DFT results

- ZrNiSi<sub>2</sub> (Pmn2<sub>1</sub>): PBE volume 14.5 Å³ per atom
- TiCo<sub>6</sub>Ge<sub>6</sub> (P6/mmm): PBEsol volume 12.4 Å³ per atom
- dipotassium hexachlorotungstate (Fm-3m): r2SCAN volume 25.9 Å³ per atom
- In<sub>4</sub>Al<sub>2</sub>B<sub>2</sub>Sb<sub>7</sub>As (Amm2): MACE-MPA-0 (machine-learned potential) volume 28.9 Å³ per atom